copper (Cu) (#225), ruthenium impurity atom on the (111) facet, Ru adatom bound to the {100}-microfaceted (A) step of unreconstructed (557), terrace width 12.4 Å, Ru spacing 7.6 Å along the step; r2SCAN+rVV10 on rescaled PBEsol geometries; atomic magnetic moment of ruthenium 2.0 Bohr magnetons
Ruddlesden-Popper Ba2ZrO4, (001) film at -2% biaxial strain, space group Cmce, the ideal Ruddlesden-Popper cell's axes a ≤ b, single domain at 0 K and fixed strain; LDA (remark: not checked against measurements); mean static relative permittivity 31.3; static k value in the film thickness direction 22.5; static dielectric constant ε_0 in the a direction 35.8; static ε_r along b 35.8; static dielectric constant along c 22.5
N + Ag system (two neutral atoms in free space), lowest electronic state found, relative to the separated-atom limit; scalar-relativistic LDA (remark: not checked against measurements); interaction energy ΔE_int at 0.15 Å 10770.1 eV; interaction energy ΔE_int at 0.2 Å 6297.8 eV; interaction energy ΔE_int at 0.25 Å 3929.5 eV; interaction energy ΔE_int at 0.3 Å 2563.9 eV; interaction energy ΔE_int at 0.35 Å 1748.8 eV; interaction energy ΔE_int at 0.4 Å 1242.9 eV
a-InGaZnO4 (cooling rate 270 K/ps), O atom (bonded to 2 In and 1 Ga; 3.25 Å from the defect) at an O vacancy (charge +2; the missing O was bonded to 3 In and 1 Ga; nearest metals In at 2.2 Å, In at 2.3 Å, Ga at 2.3 Å, In at 2.7 Å and In at 3.4 Å); r²SCAN (remark: not checked against measurements; a learned potential made the glass; the structure isn't a minimum in HSE06; without the cell's charged background, about 0.2 eV higher per unit of positive charge; with the core hole its sign may differ); O 1s binding energy shift in the initial-state approximation, relative to the O mean in the pristine film 0.19 eV; initial-state O 1s core-level shift (CLS) from the same atom's binding energy in the pristine structure 0.00 eV
a-SiO2 slab with 4.1 surface OH per nm², reaction O-H* + Hf(NMe2)4 → O-Hf(NMe2)3* + HNMe2 (Hf(NMe2)4 = tetrakis(dimethylamido)hafnium) at a full inhibitor layer of methanesulfonic acid (bound by MeSO3H + OH* → CH3SO3* + H2O; 3.4 per nm²), in-plane cell area 1.45 nm²; HSE06-D3(BJ)//r2SCAN+rVV10 (remark: not checked against measurements; one patch of a glass that a learned potential made; the slab has a lower form); overall reaction energy, separated reactants to separated products -0.41 eV
gas-phase dissociative ionization e⁻ + ZnMeI → ZnI + CH3⁺ + 2 e⁻; PBE0-D3(BJ)//ωB97X-D3(BJ) (remark: not checked against measurements); 0 K thermochemical limit for the reaction 12.95 eV
diamond cubic silicon, Fe(i)-In(Si), charge 0, spin 3/2, about C2v symmetry, nucleus: Si with 4 Si at 2.35 to 2.36 Å, 5.95 Å from the atom with the most spin, mean of 2 alike; HSE06 (remark: the isotropic part lacks core polarization); weakest principal silicon-29 hyperfine coupling -3.12 MHz; ²⁹Si A-tensor principal component of second-largest magnitude -3.16 MHz; silicon-29 hyperfine interaction along the principal axis of strongest coupling -4.32 MHz
nitrided SiO2/Si(110) system, Si dangling bond (backed by three Si, a centre of the Pb family) near the interface, distance from interface 2 into the Si: 1.0 Å; HSE06 (remark: one site in one model; this method failed its lab check); defect level (+1/0) above E_V of silicon 0.08 eV; (+1/0) charge transition level below the CBM of Si 1.05 eV; (+1/0) charge transition level above the VBM of amorphous SiO2 3.72 eV; conduction band minimum of amorphous SiO2 minus the (+1/0) charge transition level 3.75 eV; defect level (0/-1) above E_V of silicon 0.92 eV; (0/-1) charge transition level below the CBM of Si 0.21 eV
amorphous Al2O3 on cubic bixbyite In2O3(001), O atom (bonded to 4 In at 2.13 to 2.23 Å; 7.5 Å into the bixbyite In2O3 from the interface) in a stack; PBEsol ΔSCF on HSE06 geometries (remark: atoms' shifts narrowly missed their lab check; one small model of the interface); core-level O 1s binding-energy shift (relative to the mean line inside the bixbyite In2O3) 0.00 eV; initial-state part of the O 1s shift (relative to the mean line inside the bixbyite In2O3) 0.00 eV; final-state (screening) part of the O 1s shift (relative to the mean line inside the bixbyite In2O3) 0.00 eV
amorphous In-Ga-Zn oxide (In:Ga:Zn = 1:2:1), Ga atom (neighbours O at 1.80, 1.85 and 1.86 Å; nearest metal Zn at 2.81 Å; 1.59 Å from the defect) with the most spin in its sphere at an O vacancy holding one H (charge 0; as H on metal; the missing O was bonded to 2 Ga and 1 Zn; nearest metals Ga at 1.6 Å, Zn at 2.1 Å, Ga at 2.3 Å, Ga at 3.1 Å and Zn at 3.1 Å); HSE06 on r2SCAN geometries (remark: not checked against measurements; a learned potential made the glass; this method's Ga and In couplings were 30 to 70% too small in two measured radicals; the isotropic part lacks core polarization; this form is never the stable one in HSE06); a_iso for ⁶⁹Ga 1492 MHz; ⁶⁹Ga principal hyperfine coupling (smallest in magnitude) 1415 MHz; gallium-69 principal hyperfine parameter A of intermediate magnitude 1419 MHz; principal ⁶⁹Ga hyperfine coupling constant of largest magnitude 1640 MHz
gaseous Mo(allyl)(CO)2, name: (allyl)dicarbonylmolybdenum; r2SCAN-D4//ωB97X-D3(BJ) (remark: not checked against measurements); first VDE of the corresponding monoanion 2.12 eV
indium zinc oxide (amorphous, 2 In per 1 Zn), O atom (bonded to 3 In; 3.06 Å from the defect) at an O vacancy (charge +2; the missing O was bonded to 3 In; nearest metals In at 2.2 Å, In at 2.2 Å, In at 2.8 Å, In at 3.3 Å and In at 3.6 Å); LAK on r2SCAN geometries (remark: such values missed their lab check; a learned potential made the glass; includes a lasting rearrangement of the glass); C_Q(¹⁷O) 2.99 MHz